Relaxed structures from a DFT study of an O vacancy holding one H in amorphous In-W oxide (In:W = 5:1)

They can include metastable forms and reference structures, such as a clean host or a free molecule. Learned potentials proposed many of the starting structures, and made any amorphous part.

A periodic cell (HIn50O104W10, charge -1), relaxed in r2SCAN:
165
Lattice="13.1291 0 0 0 13.1291 0 0 0 13.1291" pbc="T T T"
O 11.024 6.725 0.007
O 8.505 6.092 0.172
In 9.477 8.249 0.18
In 3.47 9.386 0.375
O 0.305 12.054 0.505
O 3.273 1.145 0.698
O 5.907 5.492 0.803
In 9.033 11.711 0.951
O 12.114 1.459 1.348
W 12.795 3.772 1.281
O 13.091 5.512 1.288
O 5.421 9.324 1.319
In 9.946 1.784 1.428
O 1.386 3.105 1.355
H 3.749 4.283 1.352
O 3.185 11.174 1.385
In 12.374 7.554 1.479
O 5.966 2.164 1.576
O 10.868 3.846 1.606
O 7.853 0.373 1.674
O 8.083 8.175 1.794
In 7.537 6.193 2.032
O 2.159 8.568 2.134
O 10.792 8.733 2.086
In 5.496 4.022 2.342
O 7.785 10.63 2.288
W 6.635 9.236 2.558
O 10.458 12.109 2.618
In 12.568 12.928 2.609
In 3.025 1.234 2.745
In 1.827 10.89 2.838
W 6.53 0.704 2.93
O 2.223 5.743 2.868
O 4.922 13.119 2.87
O 7.567 4.409 3.015
O 1.53 12.984 3.041
O 6.22 7.437 3.192
O 12.995 3.581 3.312
O 0.049 7.584 3.432
O 9.696 2.025 3.462
W 1.958 7.36 3.529
In 10.95 10.144 3.548
O 12.934 10.973 3.519
In 2.008 3.694 3.672
O 6.428 2.122 4.035
O 5.84 10.042 4.022
O 4.77 4.707 4.099
O 7.421 12.767 4.205
O 3.597 7.6 4.392
In 11.539 2.782 4.528
In 9.663 0.107 4.558
O 11.792 0.609 4.574
O 2.065 9.722 4.595
In 8.253 3.267 4.667
O 8.217 8.817 4.689
In 5.429 6.631 4.905
O 9.585 11.13 5.024
In 7.413 10.877 5.142
O 1.35 6.801 5.284
O 10.234 6.925 5.29
O 7.568 6.194 5.442
O 10.118 4.028 5.5
O 11.839 9.292 5.475
In 4.68 3.384 5.73
In 12.452 7.294 5.677
In 0.485 10.539 5.659
O 2.598 3.942 5.758
In 3.755 9.402 5.78
O 8.845 1.577 5.878
W 8.733 7.628 5.898
O 1.673 12.537 6.006
O 4.199 1.263 6.052
O 12.916 2.512 6.118
O 4.042 11.517 6.09
O 5.493 8.402 6.201
O 6.689 3.37 6.343
O 12.183 5.322 6.309
In 13.016 0.495 6.427
O 4.833 5.508 6.667
In 2.749 6.05 6.715
O 12.295 11.694 6.724
W 3.312 13.024 6.816
In 10.478 10.651 6.91
O 7.157 10.632 7.148
W 10.697 4.793 7.225
O 2.823 8.09 7.217
O 9.449 8.785 7.179
In 6.893 5.302 7.346
In 1.207 3.268 7.373
O 9.55 12.527 7.538
In 7.757 1.925 7.578
O 7.681 7.278 7.645
O 1.986 1.295 7.702
O 8.804 4.326 7.701
O 0.173 7.7 7.731
O 1.262 10.175 7.688
O 1.475 5.15 8.001
In 6.301 8.947 7.99
O 10.422 6.329 8.107
O 6.728 0.397 8.449
O 11.366 3.61 8.362
O 3.834 12.667 8.487
O 12.541 0.432 8.56
W 1.463 8.534 8.634
In 7.917 11.812 8.734
O 11.065 10.37 8.881
In 10.539 0.582 9.005
O 6.427 4.179 9.008
In 12.892 11.29 8.965
In 9.191 7.809 9.27
O 8.962 2.07 9.383
O 3.269 9.402 9.371
O 3.675 4.506 9.503
O 0.805 3.056 9.638
In 1.212 0.996 9.706
O 4.852 2.154 9.744
O 2.248 7.141 9.723
O 1.411 12.095 9.85
In 8.57 4.174 9.869
O 5.963 8.386 9.871
O 8.26 9.791 9.873
O 6.169 11.252 9.957
In 1.664 5.117 10.1
O 0.444 9.193 10.068
In 5.598 0.234 10.241
O 8.223 6.22 10.159
In 3.268 11.215 10.199
W 5.104 3.828 10.283
O 9.311 12.468 10.301
In 12.048 3.535 10.52
O 12.817 5.579 10.55
In 4.072 7.848 10.628
In 10.202 10.555 10.828
O 11.269 1.499 10.914
O 10.464 8.344 10.858
O 10.241 4.347 11.049
O 5.044 5.914 11.152
O 12.068 11.633 11.17
W 6.702 9.912 11.297
O 3.931 12.777 11.341
O 6.956 4.028 11.366
In 12.176 7.302 11.356
In 9.076 1.135 11.479
O 7.001 0.945 11.629
In 6.996 6.258 11.829
O 4.962 9.731 11.822
O 1.22 1.077 11.859
O 4.638 3.3 12.088
O 2.256 4.621 12.067
O 7.492 8.385 12.085
O 2.302 10.555 12.079
In 0.248 10.383 12.177
O 7.379 11.067 12.436
In 12.26 0.357 12.477
O 12.537 3.47 12.65
O 3.43 7.536 12.636
In 2.464 2.656 12.671
In 6.653 2.562 12.832
O 13.106 8.473 12.861
O 9.936 10.24 12.896
O 8.841 2.754 13.045
In 10.025 4.744 13.024
In 3.924 5.537 13.021
In 2.495 12.556 12.981
O 10.08 0.17 13.108

A periodic cell (HIn50O104W10, charge -1), relaxed in HSE06:
165
Lattice="13.1291 0 0 0 13.1291 0 0 0 13.1291" pbc="T T T"
O 10.963 6.745 0.007
O 8.457 6.063 0.189
In 9.441 8.263 0.229
In 3.496 9.396 0.375
O 0.317 12.07 0.485
O 3.242 1.149 0.685
O 5.865 5.476 0.854
In 9.062 11.706 0.95
O 12.116 1.451 1.336
O 1.366 3.123 1.341
W 12.778 3.769 1.264
H 3.72 4.272 1.34
O 13.043 5.504 1.276
O 5.429 9.341 1.347
In 9.96 1.785 1.414
O 3.159 11.172 1.373
In 12.341 7.55 1.466
O 5.985 2.159 1.571
O 10.855 3.839 1.565
O 7.845 0.345 1.673
O 8.084 8.138 1.83
In 7.493 6.178 2.043
O 10.799 8.752 2.098
O 2.262 8.539 2.16
O 7.815 10.594 2.241
In 5.491 3.996 2.349
W 6.65 9.241 2.565
O 10.479 12.101 2.617
In 12.583 12.938 2.604
In 3.03 1.243 2.726
O 4.923 0.006 2.861
W 6.538 0.686 2.92
O 2.211 5.737 2.881
In 1.863 10.928 2.87
O 7.562 4.409 3.039
O 1.538 13.003 3.041
O 6.206 7.456 3.203
O 12.981 3.566 3.293
O 9.71 2.019 3.442
O 0.08 7.6 3.373
W 1.951 7.353 3.519
O 12.957 10.989 3.513
In 1.996 3.688 3.648
In 10.985 10.152 3.553
O 6.466 2.092 4.02
O 5.9 10.064 4.017
O 4.799 4.692 4.104
O 7.423 12.743 4.183
In 9.674 0.105 4.516
In 11.545 2.783 4.531
O 3.55 7.559 4.47
O 11.792 0.621 4.563
O 2.077 9.758 4.601
In 8.258 3.244 4.655
O 8.228 8.823 4.721
In 5.415 6.645 4.902
O 9.604 11.141 5.023
In 7.437 10.885 5.167
O 1.301 6.827 5.283
O 10.224 6.93 5.295
O 10.114 4.002 5.503
O 7.557 6.224 5.454
O 11.865 9.281 5.462
In 4.668 3.4 5.738
O 2.586 3.948 5.723
In 12.442 7.296 5.734
In 0.485 10.538 5.663
O 8.835 1.551 5.846
In 3.714 9.401 5.83
W 8.74 7.635 5.913
O 1.654 12.565 6.029
O 4.176 1.272 6.052
O 12.909 2.507 6.128
O 4.001 11.528 6.103
O 5.46 8.421 6.21
O 12.158 5.321 6.31
In 12.992 0.496 6.423
O 6.673 3.334 6.37
O 4.82 5.513 6.646
In 2.732 6.068 6.667
O 12.289 11.694 6.698
W 3.296 13.041 6.82
In 10.474 10.673 6.913
W 10.677 4.79 7.22
O 2.807 8.086 7.242
O 9.468 8.791 7.18
O 7.173 10.614 7.159
In 6.889 5.293 7.31
In 1.215 3.273 7.353
In 7.76 1.853 7.55
O 7.69 7.283 7.649
O 9.534 12.526 7.558
O 1.993 1.321 7.717
O 8.795 4.34 7.691
O 1.248 10.157 7.677
O 0.174 7.69 7.781
O 1.534 5.135 7.995
In 6.309 8.93 7.981
O 10.409 6.328 8.079
O 11.339 3.636 8.367
O 6.742 0.352 8.45
O 12.518 0.428 8.545
O 3.823 12.684 8.476
W 1.465 8.53 8.659
In 7.927 11.784 8.754
O 11.071 10.427 8.874
In 10.529 0.561 9.019
In 12.907 11.285 8.953
O 6.412 4.358 9.053
In 9.204 7.81 9.265
O 8.95 2.063 9.358
O 3.258 9.41 9.389
O 0.767 3.07 9.621
O 3.659 4.454 9.572
In 1.173 1.017 9.69
O 5.008 2.186 9.718
O 2.248 7.147 9.741
O 1.401 12.124 9.822
In 8.565 4.175 9.851
O 5.952 8.396 9.862
O 8.272 9.781 9.881
O 6.189 11.243 9.975
In 1.655 5.119 10.096
O 0.476 9.232 10.062
In 5.617 0.227 10.244
O 8.3 6.222 10.194
In 3.236 11.233 10.18
W 5.13 3.847 10.301
O 9.319 12.459 10.315
In 12.037 3.537 10.525
O 12.815 5.577 10.573
In 4.074 7.861 10.64
O 10.518 8.363 10.783
In 10.221 10.545 10.826
O 11.266 1.485 10.914
O 10.222 4.3 11.063
O 5.058 5.928 11.183
O 12.078 11.613 11.189
W 6.712 9.905 11.295
O 3.944 12.765 11.322
O 6.974 4.022 11.374
In 12.14 7.277 11.378
In 9.079 1.126 11.482
O 7.013 0.932 11.631
O 1.225 1.093 11.833
In 7.016 6.269 11.797
O 4.989 9.71 11.838
O 4.653 3.286 12.076
O 2.271 4.622 12.059
O 7.509 8.379 12.081
O 2.307 10.567 12.076
In 0.261 10.376 12.185
O 7.375 11.045 12.43
In 12.265 0.346 12.466
O 12.544 3.464 12.645
O 3.435 7.55 12.638
In 2.451 2.668 12.67
In 6.652 2.545 12.822
O 13.074 8.47 12.855
O 9.92 10.223 12.886
O 8.833 2.726 13.047
In 9.971 4.737 13.017
In 3.92 5.55 13.027
In 2.499 12.56 12.963
O 10.084 0.167 13.111

A periodic cell (HIn50O104W10, charge +1), relaxed in r2SCAN:
165
Lattice="13.1291 0 0 0 13.1291 0 0 0 13.1291" pbc="T T T"
O 10.627 6.698 0.04
O 7.781 5.608 0.115
In 9.373 8.378 0.372
In 3.647 9.624 0.408
O 0.327 12.175 0.397
O 3.304 1.206 0.777
In 9.401 11.652 0.852
O 12.865 5.442 1.103
O 5.602 9.423 1.229
W 12.675 3.677 1.311
O 6.312 1.904 1.402
O 5.095 5.156 1.403
In 12.243 7.45 1.431
O 3.213 11.421 1.408
In 9.921 1.767 1.461
O 1.401 3.225 1.532
O 10.738 3.866 1.515
O 8.301 0.233 1.564
O 8.021 7.829 1.841
O 12.036 1.743 1.996
In 6.992 6.015 1.988
O 10.738 8.671 2.1
O 8.129 10.37 2.057
O 2.595 8.769 2.226
O 5.621 12.533 2.317
O 10.752 11.886 2.42
In 5.483 3.416 2.479
W 6.794 9.214 2.473
O 2.302 5.962 2.638
In 12.598 12.872 2.564
W 6.906 0.444 2.745
In 3.387 0.698 2.735
In 1.96 10.958 2.938
O 1.475 13.051 3.042
O 0.236 7.842 3.14
O 7.181 4.38 3.249
O 6.043 7.501 3.169
O 12.888 3.892 3.377
O 9.564 1.967 3.544
O 3.748 2.982 3.509
In 1.852 4.016 3.504
W 2.037 7.536 3.464
In 11.08 10.089 3.53
O 13.064 10.911 3.538
O 6.382 1.823 3.884
O 6.108 10.071 3.921
H 4.021 0.112 4.188
O 7.71 12.654 4.177
In 11.541 2.599 4.286
O 3.5 7.427 4.637
O 2.193 9.716 4.647
O 11.721 0.482 4.674
In 8.062 3.095 4.696
O 8.278 8.692 4.764
O 9.734 11.05 4.986
In 9.659 0.116 5.12
O 10.404 6.887 5.109
In 5.563 7.19 5.093
O 1.176 6.812 5.152
In 7.586 10.775 5.166
O 7.642 6.146 5.436
O 10.082 3.909 5.467
O 11.927 9.241 5.474
In 4.459 3.317 5.556
O 2.411 4.025 5.562
In 0.528 10.515 5.615
In 12.418 7.241 5.863
W 8.902 7.474 5.897
O 1.741 12.566 6.027
O 8.647 1.644 6.083
O 12.708 2.534 6.115
O 4.832 5.494 6.109
O 4.272 1.335 6.234
O 6.423 3.336 6.259
In 3.463 9.582 6.325
In 13.069 0.51 6.419
In 2.748 6.054 6.413
O 5.364 8.786 6.386
O 4.112 11.602 6.354
O 12.234 5.218 6.636
In 10.607 10.555 6.846
O 12.433 11.647 6.771
W 3.317 0.004 6.912
W 10.613 4.574 7.085
In 6.782 5.279 7.248
O 9.657 8.642 7.156
O 7.477 10.541 7.165
In 1.01 3.431 7.274
O 9.713 12.574 7.33
O 2.852 7.866 7.392
O 1.55 10.039 7.517
O 1.912 1.437 7.584
O 9.916 6.145 7.594
O 7.584 7.359 7.556
In 7.452 2.025 7.73
O 8.431 4.053 7.793
O 0.111 7.694 7.875
O 1.804 5.138 7.996
In 6.385 9.063 8.153
O 6.738 0.216 8.345
O 11.019 3.494 8.45
O 12.557 0.458 8.528
O 3.799 12.929 8.639
W 1.502 8.459 8.687
In 8.077 11.819 8.675
O 11.145 10.368 8.798
In 10.547 0.733 8.857
In 12.945 11.35 8.933
O 5.632 5.105 8.951
In 9.205 7.793 9.122
O 3.419 9.42 9.323
O 5.604 2.394 9.357
O 8.893 1.961 9.477
O 0.638 3.119 9.504
In 1.269 1.12 9.598
O 8.321 9.724 9.829
O 6.231 11.093 9.819
O 1.469 12.203 9.757
O 3.344 3.808 9.891
In 8.748 4.092 9.87
O 2.194 7.171 9.904
O 6.069 8.212 10.005
O 0.64 9.451 9.978
In 5.61 0.233 10.111
In 1.668 5.077 10.108
O 8.411 6.16 10.06
W 5.091 3.9 10.2
In 3.256 11.237 10.19
O 9.466 12.412 10.175
In 12.034 3.482 10.623
O 12.834 5.471 10.618
O 10.605 8.276 10.554
In 4.085 7.92 10.688
In 10.299 10.442 10.7
O 11.302 1.48 10.81
O 6.955 4.025 11.069
O 12.158 11.535 11.095
O 10.3 4.426 11.18
O 4.917 5.902 11.315
W 6.803 9.937 11.276
O 4.04 12.755 11.342
In 6.955 6.423 11.434
In 11.908 7.034 11.449
O 7.03 0.814 11.534
In 9.116 0.996 11.459
O 1.363 1.156 11.769
O 5.062 9.818 11.816
O 4.691 3.173 12.031
O 7.602 8.399 12.125
O 2.328 10.607 12.105
In 12.356 0.264 12.189
O 2.206 4.702 12.237
In 0.283 10.259 12.154
O 7.563 11.105 12.323
In 6.661 2.527 12.607
In 2.512 2.725 12.747
O 12.643 3.085 12.743
O 3.437 7.752 12.694
O 12.946 8.347 12.776
O 10.123 10.153 12.762
In 2.49 12.664 12.901
O 8.816 2.65 12.966
O 10.369 0.236 13.058
In 9.636 4.734 13.088
In 3.744 5.759 13.11

A periodic cell (HIn50O104W10, charge +1), relaxed in HSE06:
165
Lattice="13.1291 0 0 0 13.1291 0 0 0 13.1291" pbc="T T T"
O 7.879 5.675 0.134
O 10.655 6.692 0.067
O 0.403 11.933 0.271
In 9.354 8.341 0.382
In 3.651 9.571 0.364
O 3.13 1.155 0.512
In 9.344 11.62 0.893
O 5.233 5.106 1.291
O 12.832 5.464 1.308
O 5.532 9.382 1.306
O 3.183 11.454 1.34
O 6.218 1.854 1.418
In 12.249 7.513 1.437
In 9.913 1.698 1.543
W 12.634 3.727 1.532
O 10.747 3.843 1.55
O 8.227 0.206 1.639
O 1.405 3.229 1.739
O 8.005 7.843 1.852
In 7.037 5.999 1.996
O 12.004 1.737 2.125
O 10.721 8.694 2.102
O 2.36 8.803 2.059
O 8.061 10.365 2.086
In 3.348 0.362 2.382
In 5.521 3.419 2.498
W 6.759 9.187 2.509
O 10.678 11.921 2.471
O 5.487 12.56 2.481
O 2.262 6.03 2.639
In 1.707 10.834 2.674
W 6.843 0.431 2.815
In 12.497 12.916 2.814
O 1.431 12.902 2.942
O 7.293 4.336 3.197
O 6.084 7.457 3.207
O 0.164 7.83 3.22
W 2.006 7.587 3.436
O 12.898 3.867 3.5
O 9.577 1.937 3.609
In 1.934 4.077 3.596
In 10.979 10.092 3.551
O 12.935 10.911 3.559
H 3.874 1.343 3.661
O 3.989 3.773 3.715
O 6.434 1.837 3.907
O 6.087 10.055 3.939
O 7.642 12.636 4.23
In 11.504 2.598 4.417
O 3.533 7.599 4.478
O 2.09 9.702 4.492
In 8.081 3.113 4.727
O 11.687 0.465 4.782
O 8.252 8.707 4.776
O 9.68 11.056 5.03
O 1.249 6.802 5.129
O 10.369 6.955 5.072
In 5.512 7.11 5.093
In 9.595 0.102 5.179
In 7.525 10.751 5.223
O 10.072 3.905 5.499
O 7.627 6.161 5.453
O 11.917 9.263 5.479
In 0.537 10.533 5.584
In 4.473 3.386 5.673
O 2.339 3.957 5.686
In 12.447 7.269 5.729
W 8.887 7.497 5.899
O 1.656 12.581 5.903
O 4.058 11.629 5.962
O 4.159 1.343 6.112
O 8.617 1.643 6.108
In 3.48 9.53 6.057
O 4.772 5.532 6.231
O 12.603 2.514 6.251
O 6.448 3.366 6.321
O 5.372 8.782 6.299
In 13.037 0.495 6.519
O 12.175 5.306 6.536
In 2.666 5.98 6.501
W 3.277 13.059 6.711
O 12.479 11.601 6.837
In 10.629 10.554 6.851
W 10.613 4.638 7.096
O 9.609 8.692 7.14
O 7.345 10.558 7.212
In 0.991 3.357 7.342
In 6.855 5.29 7.271
O 2.956 7.836 7.293
O 1.737 10.023 7.379
O 9.697 12.549 7.363
O 9.894 6.211 7.532
O 1.833 1.363 7.576
O 7.585 7.377 7.568
O 0.239 7.746 7.748
In 7.489 2.047 7.785
O 8.524 4.069 7.797
O 1.611 5.137 8.027
In 6.29 9.008 8.109
O 6.799 0.234 8.413
O 3.767 12.715 8.38
O 11.089 3.7 8.521
O 12.506 0.413 8.597
W 1.628 8.463 8.573
In 8.074 11.776 8.711
O 11.084 10.389 8.812
In 10.517 0.658 8.932
In 12.913 11.292 8.972
O 5.927 5.125 9.052
In 9.213 7.85 9.111
O 3.527 9.366 9.266
O 5.65 2.404 9.365
O 8.96 1.979 9.494
In 1.225 1.043 9.593
O 0.707 3.066 9.613
O 1.466 12.144 9.748
O 3.496 4.043 9.758
O 2.261 7.17 9.81
O 0.735 9.458 9.847
In 8.855 4.122 9.872
O 8.35 9.749 9.861
O 6.265 11.14 9.908
O 6.105 8.251 9.985
In 3.296 11.211 10.007
In 1.697 5.082 10.125
O 8.586 6.193 10.108
In 5.696 0.257 10.166
W 5.194 3.923 10.221
O 9.451 12.41 10.235
O 10.672 8.273 10.513
O 12.889 5.423 10.745
In 4.133 7.899 10.693
In 10.284 10.408 10.741
In 12.114 3.426 10.753
O 11.308 1.45 10.913
O 7.124 4.029 11.102
O 12.157 11.416 11.081
O 3.99 12.78 11.134
O 10.364 4.34 11.264
O 5.025 5.929 11.289
W 6.823 9.923 11.289
In 7.057 6.386 11.413
In 9.145 1.025 11.507
In 11.878 6.986 11.453
O 7.072 0.847 11.601
O 1.139 1.036 11.736
O 5.109 9.753 11.85
O 4.853 3.274 11.96
O 2.425 10.514 11.99
O 7.639 8.376 12.099
In 0.374 10.156 12.068
In 12.304 0.079 12.217
O 2.28 4.599 12.216
O 7.543 11.063 12.381
In 6.715 2.566 12.663
O 3.475 7.667 12.677
O 12.957 8.3 12.749
In 2.436 12.585 12.665
O 10.073 10.136 12.796
In 2.002 2.678 12.866
O 12.845 3.14 12.937
In 3.851 5.647 13.03
O 10.345 0.189 13.12
O 8.844 2.624 13.079
In 9.652 4.712 13.12

A periodic cell (HIn50O104W10, charge +1), relaxed in r2SCAN:
165
Lattice="13.1291 0 0 0 13.1291 0 0 0 13.1291" pbc="T T T"
O 8.128 5.978 0.071
O 10.8 6.676 0.062
In 9.381 8.279 0.283
In 3.529 9.546 0.352
O 3.229 1.273 0.545
O 0.237 12.019 0.548
In 9.042 11.675 0.963
O 5.412 5.126 1.139
W 12.76 3.674 1.316
O 13.005 5.429 1.335
O 5.438 9.351 1.327
O 3.201 11.359 1.321
O 12.073 1.474 1.387
In 9.88 1.739 1.399
O 10.844 3.772 1.415
In 12.274 7.46 1.492
O 5.968 2.023 1.56
O 1.375 2.999 1.565
O 7.887 0.256 1.67
O 7.998 8.031 1.82
In 7.205 6.09 1.921
O 10.765 8.696 2.134
O 2.236 8.848 2.094
O 2.529 6.147 2.218
O 7.837 10.526 2.307
In 2.725 1.495 2.508
W 6.628 9.193 2.588
O 10.47 12.095 2.631
In 12.531 12.915 2.587
In 5.56 3.693 2.668
In 1.911 11.062 2.842
O 5.052 12.908 2.818
W 6.561 0.592 2.916
O 7.585 4.367 3
O 1.469 0.019 3.055
O 6.106 7.406 3.18
W 2.097 7.453 3.267
O 9.625 1.958 3.43
O 12.734 3.605 3.383
O 0.185 7.568 3.35
H 3.674 2.538 3.507
In 11.005 10.144 3.545
O 12.99 11.022 3.516
O 6.415 2.056 4.041
O 5.816 10.005 4.048
O 4.79 4.685 4.231
O 3.587 7.645 4.324
O 7.464 12.722 4.26
In 9.631 0.037 4.566
In 11.347 2.633 4.578
O 8.186 8.796 4.624
O 2.157 9.861 4.571
O 11.769 0.569 4.677
In 8.22 3.248 4.672
In 0.796 4.353 4.886
In 5.39 6.609 4.93
O 1.461 6.36 5.037
O 9.606 11.074 5.016
O 10.262 6.94 5.226
In 7.407 10.826 5.171
O 7.576 6.186 5.413
O 11.937 9.302 5.416
O 10.105 4.045 5.489
In 12.545 7.322 5.593
In 0.546 10.598 5.629
In 3.837 9.435 5.708
W 8.753 7.625 5.828
O 8.939 1.601 5.871
In 4.64 3.392 5.851
O 13.087 2.637 6.039
O 2.56 3.877 5.982
O 1.731 12.59 5.963
O 4.232 1.297 6.137
O 12.271 5.292 6.066
O 4.134 11.553 6.062
O 5.5 8.35 6.224
In 13.089 0.543 6.447
O 6.721 3.336 6.424
O 4.83 5.496 6.731
In 2.766 6.022 6.822
O 12.37 11.702 6.778
W 3.366 13.01 6.805
In 10.525 10.683 6.878
O 2.816 8.078 7.079
O 9.508 8.801 7.082
W 10.754 4.826 7.181
O 7.161 10.541 7.168
In 6.945 5.31 7.293
In 7.753 1.775 7.525
O 9.539 12.536 7.506
O 7.773 7.281 7.616
O 0.232 7.735 7.594
O 1.376 10.204 7.621
In 1.291 3.195 7.662
O 8.937 4.458 7.713
O 1.97 1.236 7.774
O 10.669 6.408 7.986
In 6.311 8.86 8.027
O 1.366 5.171 8.056
O 11.503 3.694 8.312
O 6.724 0.268 8.371
O 12.515 0.559 8.521
W 1.515 8.568 8.538
O 3.87 12.652 8.482
In 7.949 11.738 8.722
O 11.027 10.371 8.861
In 10.522 0.583 8.993
In 12.891 11.205 8.966
O 6.423 4.663 9.131
In 9.367 7.89 9.13
O 8.927 2.087 9.322
O 3.374 9.398 9.265
O 5.168 2.299 9.494
O 3.6 4.49 9.57
O 2.298 7.17 9.649
In 1.156 0.924 9.748
O 0.885 3.034 9.826
O 1.402 12.051 9.777
In 8.574 4.177 9.863
O 6.039 8.262 9.937
O 8.283 9.805 9.873
O 6.176 11.232 9.948
O 0.525 9.237 9.958
In 5.567 0.281 10.136
O 8.557 6.266 10.137
In 3.264 11.201 10.14
In 1.662 5.213 10.172
W 5.125 3.897 10.276
O 9.316 12.471 10.29
In 12.055 3.493 10.596
O 12.803 5.525 10.646
In 4.061 7.9 10.64
O 10.536 8.393 10.782
In 10.208 10.556 10.848
O 11.246 1.48 10.92
O 10.225 4.234 11.113
O 12.093 11.573 11.17
O 3.893 12.827 11.228
O 5.006 5.982 11.278
W 6.732 9.978 11.299
O 6.944 4.04 11.355
In 7.015 6.474 11.432
In 12.022 7.185 11.437
In 9.008 1.124 11.467
O 6.936 0.953 11.574
O 4.981 9.77 11.796
O 1.13 0.986 11.877
O 4.578 3.248 11.957
O 2.276 10.593 12.04
O 7.553 8.461 12.099
O 2.248 4.73 12.205
In 0.231 10.32 12.252
O 7.397 11.12 12.445
In 12.196 0.278 12.475
In 2.19 2.722 12.606
O 3.345 7.687 12.624
O 12.83 3.359 12.665
In 6.527 2.562 12.802
O 13.009 8.389 12.868
O 9.955 10.217 12.92
In 2.499 12.619 12.883
In 9.73 4.718 13.026
O 10.065 0.146 13.083
O 8.722 2.695 13.056
In 3.822 5.738 13.116

A periodic cell (HIn50O104W10, charge +1), relaxed in HSE06:
165
Lattice="13.1291 0 0 0 13.1291 0 0 0 13.1291" pbc="T T T"
O 8.116 5.937 0.097
O 10.78 6.705 0.064
In 9.379 8.309 0.314
In 3.507 9.515 0.337
O 3.138 1.318 0.507
O 0.133 12.026 0.593
In 9.069 11.675 0.965
O 5.407 5.165 1.178
O 3.15 11.331 1.298
O 12.05 1.504 1.442
In 9.876 1.737 1.398
W 12.718 3.677 1.364
O 10.824 3.784 1.396
O 12.955 5.421 1.353
O 5.405 9.356 1.353
O 6.015 2.038 1.537
In 12.251 7.459 1.512
O 1.327 3.008 1.615
O 7.926 0.267 1.657
O 7.988 8.024 1.812
In 7.204 6.095 1.945
O 10.775 8.723 2.15
O 2.238 8.832 2.107
O 7.837 10.507 2.241
O 2.478 6.131 2.278
In 2.688 1.518 2.484
W 6.623 9.205 2.574
O 10.479 12.089 2.638
In 12.529 12.914 2.578
In 5.579 3.69 2.652
O 5.105 12.891 2.743
W 6.587 0.589 2.882
In 1.919 11.069 2.866
O 1.471 0.019 3.031
O 7.585 4.375 3.019
O 6.119 7.431 3.189
W 2.08 7.451 3.285
O 9.632 1.962 3.426
O 12.702 3.638 3.4
O 0.173 7.571 3.359
H 3.695 2.51 3.467
O 12.998 11.044 3.543
In 11.029 10.156 3.563
O 6.42 2.032 4.013
O 5.871 10.035 4.029
O 4.818 4.672 4.221
O 7.481 12.71 4.218
O 3.565 7.645 4.343
In 9.629 0.043 4.546
In 11.342 2.631 4.585
O 8.207 8.809 4.636
O 2.153 9.892 4.59
O 11.752 0.578 4.694
In 8.217 3.229 4.668
In 0.78 4.364 4.902
In 5.377 6.623 4.917
O 1.443 6.361 5.05
O 9.627 11.091 5.023
O 10.245 6.941 5.233
In 7.432 10.838 5.171
O 7.561 6.218 5.417
O 11.953 9.306 5.423
O 10.104 4.019 5.499
In 12.544 7.328 5.593
In 3.798 9.434 5.745
In 0.542 10.615 5.653
In 4.643 3.394 5.833
W 8.75 7.634 5.83
O 8.905 1.577 5.859
O 13.107 2.642 6.023
O 2.56 3.879 5.962
O 12.253 5.305 6.048
O 1.703 12.62 5.995
O 4.077 11.566 6.075
O 4.214 1.302 6.153
O 5.482 8.381 6.209
In 13.055 0.544 6.442
O 6.721 3.331 6.407
O 4.834 5.5 6.705
In 2.772 6 6.806
O 12.38 11.696 6.84
W 3.344 13.028 6.827
In 10.523 10.697 6.888
O 2.848 8.042 7.102
O 9.502 8.809 7.08
W 10.747 4.847 7.17
O 7.167 10.567 7.16
In 6.943 5.312 7.277
In 7.746 1.778 7.52
O 9.54 12.524 7.525
O 7.768 7.291 7.604
O 0.27 7.679 7.582
O 1.375 10.137 7.611
In 1.299 3.175 7.653
O 8.939 4.481 7.692
O 1.996 1.25 7.813
O 10.66 6.424 7.963
In 6.336 8.872 7.99
O 1.413 5.131 8.064
O 11.497 3.754 8.311
O 6.743 0.286 8.405
O 12.466 0.743 8.454
W 1.531 8.509 8.537
O 3.866 12.642 8.481
In 7.954 11.745 8.729
O 11.01 10.357 8.862
In 10.516 0.589 8.98
In 12.9 11.061 8.996
O 6.442 4.582 9.083
In 9.372 7.898 9.126
O 8.945 2.093 9.295
O 3.328 9.395 9.3
O 5.142 2.272 9.598
O 3.64 4.492 9.606
O 2.328 7.142 9.647
In 1.061 0.925 9.723
O 1.356 12.066 9.682
O 0.869 3.036 9.848
In 8.601 4.181 9.832
O 6.03 8.331 9.898
O 0.513 9.159 9.927
O 8.3 9.809 9.869
O 6.213 11.245 9.966
O 8.548 6.269 10.097
In 3.185 11.21 10.116
In 5.586 0.257 10.166
In 1.679 5.194 10.172
W 5.164 3.898 10.288
O 9.344 12.474 10.29
In 12.062 3.51 10.616
In 4.088 7.909 10.63
O 12.834 5.535 10.693
O 10.563 8.386 10.752
In 10.203 10.541 10.844
O 11.253 1.482 10.925
O 10.238 4.256 11.104
O 5.078 6.007 11.23
O 12.105 11.524 11.179
O 3.913 12.762 11.229
O 7.015 4.049 11.32
W 6.734 9.967 11.287
In 9.027 1.114 11.461
In 7.073 6.464 11.453
In 12.029 7.197 11.45
O 6.963 0.952 11.581
O 5.002 9.756 11.814
O 1.087 0.92 11.851
O 4.689 3.363 12.007
O 2.22 10.607 12.045
O 7.576 8.45 12.075
O 2.277 4.687 12.187
In 0.188 10.34 12.376
O 7.406 11.087 12.432
In 12.17 0.251 12.455
In 1.986 2.717 12.62
O 3.396 7.648 12.611
O 12.854 3.339 12.702
In 6.581 2.578 12.781
O 12.992 8.393 12.901
O 9.964 10.219 12.914
In 2.553 12.623 12.864
O 8.757 2.687 13.037
In 9.727 4.727 13.007
In 3.898 5.668 13.022
O 10.078 0.147 13.085
